| formula | system | method | F-S distance at the transition state (a bond that the reaction breaks) [Å] | lower bound on the transition state's imaginary frequency [cm-1] |
|---|---|---|---|---|
| unpassivated Si(111)-2×2 with adatoms and rest atoms | etch step SF4(g) → F (on 1 Si) + SF3 (on 1 Si) (SF4 breaking its S-F bond), 1.54 nm^2 surface supercell | r2SCAN+rVV10 | 1.85 | 196 |